Q: What does r²SCAN give for MoRhGeAs (Pmn21)?
A: The D_calc is 8.92 g/cm³, the ΔE vs. competing phases is 184 meV per atom, the cohesive energy is 4.70 eV atom⁻¹ and the density of states at the Fermi energy is 0.40 per eV per atom.